DFT results

Calculations on Nb₄CoP (P4/mcc) with DFT-r2SCAN yield a shortest Co–Co bond length of 2.50 Å, a shortest P–P bond length of 2.50 Å and a nearest-neighbour bond length d(Nb–Co) of 2.58 Å.
Calculations on Co3AsO8 (C2/m) with r2SCAN+U yield an elastic modulus c46 of 24.2 GPa.